Simulation summary

crystal  system  functional  remark  back-bond strength as mean ICOHP before modification, Ag–Ag bonds that stay intact at surface Ag bonding to 1 added H [eV]  mean ICOHP of the intact Ag–Ag back bonds after modification, for surface Ag bonded to 1 added H [eV]
initially bare Ag(111), after adsorbing 3.5 H per nm²  0.86 nm² cell  r²SCAN+rVV10  from a provisional projection  -0.62  -0.58